DFT results

1. Mn5Ni6Si in Immm: BEEF-vdW density of states within about 0.4 eV of the Fermi level 0.710 states/eV per atom, spin polarisation near the Fermi level -34.66 %, largest spin moment on one atom 3.591 μB
2. orthorhombic ordered Ta0.5Nb0.5O2 in Pmn21: LAK density of states within about 0.4 eV of the Fermi level 0.413 states/eV per atom
3. monoclinic ordered TiTa0.5Nb0.5Co2Al2 in Cm, ε_biax = -1.5% in the (001) plane: r2SCAN density of states within about 0.4 eV of the Fermi level 0.557 states/eV per atom, energy relative to the unstrained cell 5.648 meV/atom, mean in-plane stress, positive in tension -4.403 GPa
4. orthorhombic NiCo6Ti5 in Immm, strained +0.75% in shear between [010] and [100]: OFR2 density of states within about 0.4 eV of the Fermi level 0.787 states/eV per atom
5. hexagonal Re2U: r²SCAN+SOC density of states within about 0.4 eV of the Fermi level 1.678 states/eV per atom
6. trigonal WHfSi2C4 in P3m1, P3m1 chemical order, 20% hetero-pairs: WC density of states within about 0.4 eV of the Fermi level 0.361 states/eV per atom
7. monoclinic Ni3Ir8 in C2/m, under 5 GPa: PBEsol density of states within about 0.4 eV of the Fermi level 1.153 states/eV per atom
8. TaPt4SSe9 in P3m1: HSE06 density of states within about 0.4 eV of the Fermi level 0.117 states/eV per atom
9. monoclinic Mo2W6Nb3 in C2/m: HSEsol density of states within about 0.4 eV of the Fermi level 0.361 states/eV per atom
10. trigonal Sn2Ni2Au7Sb in P-3m1: PBEsol density of states within about 0.4 eV of the Fermi level 0.551 states/eV per atom
11. monoclinic Ag3Pd3CaSr2Ba3 in C2, ε_biax = -1% in the (100) plane: PBEsol density of states within about 0.4 eV of the Fermi level 0.511 states/eV per atom, energy relative to the unstrained cell 1.226 meV/atom, mean in-plane stress, positive in tension -0.699 GPa
12. Ni2AgCu6Sn3 in Imm2, at 5 GPa: SG4 density of states within about 0.4 eV of the Fermi level 0.386 states/eV per atom
13. tetragonal Ni12MnFe3 in P4/mmm: r2SCAN density of states within about 0.4 eV of the Fermi level 0.552 states/eV per atom, spin polarisation near the Fermi level -45.64 %, shear modulus (Hill average) 107.4 GPa, Young's modulus (Hill average) 274.3 GPa, elastic constant C11 292.0 GPa, elastic constant C12 160.3 GPa
14. Cu2ZnGeS4 in Ama2, +0.75% biaxial strain in the (100) plane: PBEsol density of states within about 0.4 eV of the Fermi level 0.310 states/eV per atom, energy relative to the unstrained cell 0.513 meV/atom, mean in-plane stress, positive in tension 0.634 GPa
15. triclinic Nb12Li7N24 in P-1, lattice parameters set to Li7Nb12O24 values: r2SCAN density of states within about 0.4 eV of the Fermi level 0.229 states/eV per atom, shear modulus (Hill average) 42.73 GPa, Young's modulus (Hill average) 115.7 GPa, Poisson's ratio (Hill average) 0.354, longitudinal speed of sound in a polycrystal 5.963 km/s, transverse speed of sound in a polycrystal 2.834 km/s
16. trigonal Ga2In5SbN8 in P3m1: HSE06 density of states within about 0.4 eV of the Fermi level 0.070 states/eV per atom
17. rhombohedral Ga in R-3m, ε_biax = -2.25% in the (0001) plane: r2SCAN density of states within about 0.4 eV of the Fermi level 0.194 states/eV per atom, mean in-plane stress, positive in tension -2.874 GPa
18. tetragonal Ni2UGe2 in I4/mmm, ε_biax = +1% in the (100) plane: SCAN+rVV10 density of states within about 0.4 eV of the Fermi level 1.627 states/eV per atom, largest spin moment on one atom 2.223 μB
19. hexagonal Sb3Se3O in P63/m, lattice parameters set to Bi3Se3O values: OFR2 (remark: doubtful) density of states within about 0.4 eV of the Fermi level 0.275 states/eV per atom
20. orthorhombic TlCr5V6 in Immm: PBEsol (remark: doubtful: the average over energy may be far from the value at the Fermi level itself, and can even change the other way) density of states within about 0.4 eV of the Fermi level 0.866 states/eV per atom
21. Pd8Sn3 in C2/m, +3% uniaxial strain along [100]: r2SCAN (remark: doubtful: the average over energy may be far from the value at the Fermi level itself, and can even change the other way) density of states within about 0.4 eV of the Fermi level 0.416 states/eV per atom
22. monoclinic ordered MoSe0.5Te0.25S1.25 in Cm, lattice parameters set to Zr4Se2TeS5 values: r²SCAN+SOC density of states within about 0.4 eV of the Fermi level 0.654 states/eV per atom
23. monoclinic ordered Al3Te3.5Se0.5 in Pm, under 0.5 GPa: r²SCAN+D3(BJ) (remark: doubtful: the average over energy may be far from the value at the Fermi level itself, and can even change the other way) density of states within about 0.4 eV of the Fermi level 0.185 states/eV per atom
24. tetragonal AlAu6Co in P4/mmm: PBEsol (remark: not the ground state; doubtful) density of states within about 0.4 eV of the Fermi level 0.730 states/eV per atom